According to HSE06+SOC, electrons as charge carriers in strontium lutetium oxide (SrLu2O4) (Cmcm) has a Seebeck coefficient at 600 K (doping 1e+18 per cm³) of -534 μV/K, a Seebeck coefficient at 600 K (doping 1e+19 per cm³) of -337 μV/K, a Seebeck coefficient at 600 K (doping 1e+20 per cm³) of -155 μV/K and a Seebeck coefficient at 600 K (doping 1e+21 per cm³) of -42 μV/K.